Computed values

rev-vdW-DF2//r2SCAN+rVV10 predicts that the reaction Ru(EtCp)2 → C14H17Ru* + H* (by C-H scission; Ru(EtCp)2 = bis(ethylcyclopentadienyl)ruthenium) at a full inhibitor layer of butanethiol (bound by BuSH → C4H9S* + ½ H2; 6.5 per nm²), less one molecule per cell, on bare NiAl(110) slab (0.92 nm² cell) (remark: not checked against measurements; the reference layer relaxed to a lower form) has a ΔE$_{rxn}$ (separated reactants → adsorbed products) of 2.35 eV.

r2SCAN+rVV10 gives the reaction [C4H9S]* + WF6 → F* + [C4H9S]WF5* at a full inhibitor layer of butanethiol (bound by BuSH → C4H9S* + ½ H2; 6.1 per nm²), less one molecule per cell, on pristine W(110) (1.48 nm² cell) (remark: not checked against measurements; from a constrained structure, not a true saddle; the reference layer relaxed to a lower form) a saddle-point energy relative to the isolated reactants of -1.48 eV and a barrier height measured from the adsorbed state of 0.49 eV.

transition-state theory on optB88-vdW//r2SCAN+rVV10 predicts that bis(N,N'-diisopropylacetamidinato)manganese adsorbed on a full inhibitor layer of aniline (bound by aniline → C6H6N* + ½ H2; 4.5 per nm²), less one molecule per cell, on bare TiN(100) (1.78 nm² cell) (remark: not checked against measurements; with estimated vibrations) has a k$_{B}$ T² d ln k$_{des}$/dT for molecular desorption at 250 °C of 1.08 eV, a log10 of the first-order rate constant for molecular desorption in s⁻¹ at 150 °C of 7.9, a log10 of the first-order rate constant for molecular desorption in s⁻¹ at 250 °C of 10.4 and a log10 of the first-order rate constant for molecular desorption in s⁻¹ at 350 °C of 12.0.

r2SCAN+rVV10 gives the reaction SiMe3(NHSiMe3) → SiMe3* + NHSiMe3* (with one of the surface's OH pulled off it and onto the Si, so that the unit has no bond to the surface; SiMe3(NHSiMe3) = hexamethyldisilazane) on amorphous HfO$_{2}$ with 6.7 OH/nm² (1.19 nm² cell) (remark: a product has no bond to the surface, and might desorb; one patch of a glass that a learned potential made) a newly formed Si-O bond length in the product of 1.67 Å and a newly formed N-Hf bond length in the product of 2.08 Å.

r2SCAN+rVV10 gives the reaction CoCp(CO)2 → Co(C5H5)(CO)* + CO* (CoCp(CO)2 = dicarbonyl(cyclopentadienyl)cobalt) on pristine Mo(110) (1.12 nm² cell) a transition-state Bader charge of the reacting Mo atom of 0.52 e, a transition-state Bader charge of the reacting Co atom of 0.40 e and a transition-state Bader charge of the reacting C atom of 0.13 e.

transition-state theory on HSE06-D3(BJ)//r2SCAN+rVV10 gives tetrakis(ethylmethylamido)hafnium adsorbed on NH$_{2}$-terminated α-cristobalite SiO$_{2}$(101) (4.9 NH$_{2}$/nm²) (1.63 nm² cell) (remark: not checked against measurements; the slab has a lower form; the surface is metastable, as it has a lower form) a log10 of the first-order rate constant for molecular desorption in s⁻¹ at 150 °C of 11.2.

transition-state theory on optB88-vdW//r2SCAN+rVV10 gives the reaction [C5H14NSi]* + HfCpCl3 → Cl* + [C5H14NSi]Hf(C5H5)Cl2* (HfCpCl3 = trichloro(cyclopentadienyl)hafnium) at a full inhibitor layer of (dimethylamino)trimethylsilane (bound by SiMe3(NMe2) → SiC5H14N* + ½ H2; 1.9 per nm²) on pristine Ru(0001) (1.57 nm² cell, gas at 10 Pa) (remark: not checked against measurements; an unconfirmed saddle; with estimated vibrations) a log10 of the rate constant from the adsorbed state in s⁻¹ at 250 °C of 0.5.

r2SCAN+rVV10 gives the reaction Ge-H* + MoO2Cl2 → Ge-(MoO2Cl2·H)* on 2×1-reconstructed Ge(100) with both atoms of each dimer terminated by one H apiece (1.28 nm² cell) a d$_{TS}$(H–Mo) of the bond formed in the reaction of 1.78 Å, a d$_{TS}$(O–Ge) of the bond formed in the reaction of 2.15 Å, a d$_{TS}$(Ge–H) of the bond cleaved in the reaction of 1.86 Å and a lower bound on ν$_{imag}$ of the transition state of 110 cm⁻¹.

r2SCAN+rVV10 predicts that the reaction O-H* + MoO2Cl2 → O-MoO2Cl* + HCl at a full inhibitor layer of bis(dimethylamino)dimethylsilane (bound by SiMe2(NMe2)2 + H* → SiC4H12N* + C2H7N; 2.0 per nm²) on amorphous MoO$_{3}$ with 4.1 × 10¹⁴ OH/cm² (model of Mo native oxide) (1.46 nm² cell) (remark: not checked against measurements; one patch of a glass that a learned potential made) has a ΔE$_{rxn}$ (separated reactants → adsorbed products) of -0.34 eV and a ΔE$_{r}$ for non-interacting reactants going to non-interacting products of -0.05 eV.

transition-state theory on r2SCAN+rVV10 predicts that the reaction [C8H17O3P]H* + RuO4 → [C8H17O3P]ORuO2(OH)* at a full inhibitor layer of octylphosphonic acid (bound by OctPO3H2 → PC8H18O3* + ½ H2; 5.4 per nm²) on pristine Cu(111) (1.48 nm² cell, gas at 10 Pa) (remark: not checked against measurements; with estimated vibrations) has a log10(r$_{net}$ / s⁻¹) per site at 150 °C, competing reactions neglected of -7.1, a log10(r$_{net}$ / s⁻¹) per site at 250 °C, competing reactions neglected of -5.7 and a log10(r$_{net}$ / s⁻¹) per site at 350 °C, competing reactions neglected of -4.8.

HSE06-D3(BJ)//r2SCAN+rVV10 predicts that the reaction N-H* + HfCl4 → N-HfCl3* + HCl on Si(100)-2×1 fully covered by H–Si–Si–NH$_{2}$ dimers with the same orientation along the row (1.18 nm² cell) (remark: not checked against measurements; the adsorbed by-product has given its proton to another atom) has a ΔE$_{rxn}$ (separated reactants → adsorbed products) of -0.91 eV and a by-product desorption energy of 1.19 eV.

transition-state theory on HSE06-D3(BJ)//r2SCAN+rVV10 predicts that bis(ethylcyclopentadienyl)ruthenium adsorbed on a full inhibitor layer of aniline (bound by aniline → aniline*; 0.9 per nm²) on amorphous Al$_{2}$O$_{3}$ with a surface F density of 7.2 nm⁻² (1.11 nm² cell, gas at 10 Pa) (remark: not checked against measurements; one patch of a glass that a learned potential made; the slab has a lower form; with estimated vibrations) has a log10 θ$_{eq}$ of the intact molecule at 250 °C, neglecting reactions of -5.6.

optB88-vdW//r2SCAN+rVV10 predicts that the reaction MoO2Cl2 → MoO2Cl* + Cl* at a full inhibitor layer of 3-hexyne (bound by hexyne + H* → C6H11*; 2.8 per nm²), less one molecule per cell, on wurtzite-structure (B4) CoO(0001) with 5.7 bridging OH per nm², standing in for the native oxide of cobalt (1.40 nm² cell) (remark: not checked against measurements; a lower path may exist; a surface atom is drawn up, over an unknown barrier; the reference layer relaxed to a lower form; the top may be a constrained point on the way into the layer; this method nearly closes the oxide's gap) has a saddle-point energy relative to the isolated reactants of -0.27 eV and a ΔE$_{TS}$, inhibited minus uninhibited surface, each at its best site of 2.01 eV.

transition-state theory on HSE06-D3(BJ)//r2SCAN+rVV10 predicts that H2 adsorbed on β-Si3N4(0001) with 6.0 OH and 6.0 NH per nm², carrying the product of O-H* + Mo(NtBu)2(NMe2)2 → O-Mo(NtBu)2(NMe2)* + HNMe2 (1.50 nm² cell) (remark: not checked against measurements; the precursor's own reaction is doubtful; the slab has a lower form) has a log10 of the first-order rate constant for molecular desorption in s⁻¹ at 150 °C of 12.1, a log10 of the first-order rate constant for molecular desorption in s⁻¹ at 250 °C of 12.3, a log10 of the first-order rate constant for molecular desorption in s⁻¹ at 350 °C of 12.3 and a log10 of the first-order rate constant for molecular desorption in s⁻¹ at 450 °C of 12.4.

rev-vdW-DF2//r2SCAN+rVV10 gives the reaction Ta(NMe2)5 → Ta(NMe2)4* + NMe2* (Ta(NMe2)5 = pentakis(dimethylamido)tantalum) at a full inhibitor layer of bis(dimethylamino)dimethylsilane (bound by SiMe2(NMe2)2 → SiC4H12N* + C2H6N*; 1.3 per nm²), less one molecule per cell, on bare cubic TaN(100), distorted (1.54 nm² cell) (remark: not checked against measurements; from a constrained structure, not a true saddle; its electronic state is in doubt; the ideal slab's distortion is peculiar to this cell) a saddle-point energy relative to the isolated reactants of -1.36 eV, a barrier height measured from the adsorbed state of 0.04 eV and a ΔE$_{TS}$, inhibited minus uninhibited surface, each at its best site of 0.65 eV.

transition-state theory on ωB97M-V//r2SCAN+rVV10 gives the reaction Ru(tmm)(CO)3 → Ru(tmm)(CO)2* + CO (Ru(tmm)(CO)3 = tricarbonyl(trimethylenemethane)ruthenium) at a full inhibitor layer of butanethiol (bound by BuSH + OH* → C4H9S* + H2O; 5.8 per nm²), less one molecule per cell, on hydroxylated hexagonal La2O3(0001), with 10.0 OH per nm² (1.20 nm² cell, gas at 10 Pa) (remark: not checked against measurements; from a constrained structure, not a true saddle; the slab has a lower form; the surface has many forms, and lower ones may exist; with estimated vibrations) a log10 of the rate constant from the adsorbed state in s⁻¹ at 250 °C of -25.9.

r2SCAN+rVV10 gives the reaction Ru(C5H5)* + H2 → RuH* + CpH on amorphous TiO$_{2}$ at an OH density of 4.1 nm⁻², with the O-Ru(C$_{5}$H$_{5}$)* product of RuCp2 + O-H* → O-Ru(C$_{5}$H$_{5}$)* + CpH (1.46 nm² cell) (remark: not checked against measurements; a structure isn't fully relaxed; one patch of a glass that a learned potential made; the reference surface relaxed to a lower form) a ΔE$_{r}$ for non-interacting reactants going to non-interacting products of 3.05 eV.